Simulation summary

crystal  system  functional  remark  change in adsorbate binding energy from the clean surface (positive = weakened, negative = strengthened) [eV]
SiH3N(CH3)2 adsorbed on Si-terminated tetragonal WSi2(112) precovered with 18.5 W per nm²  1.24 nm² cell  r2SCAN+rVV10//rev-vdW-DF2  the same calculation in rev-vdW-DF2 missed its lab check on clean surfaces; a pose with a barely broken bond is lower; an adsorbed state may be short-lived; it may split as it lands; the layer is metastable; it binds differently on the clean surface  -3.03